Calculated properties

Al5FeY3 (space group P-62m) by SOGGA (remark: not the ground state) → DOS within ~0.2 eV of EF 0.820 states/eV per atom, spin polarization ratio near the Fermi energy -53.67 %, maximum site-projected spin moment 1.410 μB
Cu3NiTi4 (space group Pmm2) by DFT (PBEsol) → DOS within ~0.2 eV of EF 0.605 states/eV per atom
Al3RuTi (space group P3m1) by r²SCAN+rVV10 → DOS within ~0.2 eV of EF 0.413 states/eV per atom
PtAgCu2 (space group P2/m) by DFT-LDA → DOS within ~0.2 eV of EF 0.329 states/eV per atom, Fermi velocity averaged over the Fermi surface 7.554 10⁵ m/s
NbNi2Rh2W (space group Imm2) by r²SCAN+rVV10 → DOS within ~0.2 eV of EF 1.147 states/eV per atom
Hg4PbTe5 (space group R-3m) by r2SCAN meta-GGA (remark: doubtful) → DOS within ~0.2 eV of EF 0.437 states/eV per atom
FeNi4Pt4 (space group I4/mmm) by vdW-DF2 → DOS within ~0.2 eV of EF 0.970 states/eV per atom, spin polarization ratio near the Fermi energy -22.59 %, maximum site-projected spin moment 2.869 μB
Bi2Te3-type In2Te3 (space group R-3m), +2.25% shear strain between [1-100] and [11-20] by DFT-LDA → DOS within ~0.2 eV of EF 0.309 states/eV per atom